- ScHfIr2 (space group I4/mmm), (100) surface, 8.8 Å film: PBEsol (remark: doubtful) N(E) within ~0.2 eV of EF 0.596 states/eV per atom
- SrPd2InSn (100) surface (space group P4/nmm), 4.7 Å thin film: vdW-DF-C09 N(E) within ~0.2 eV of EF 0.556 states/eV per atom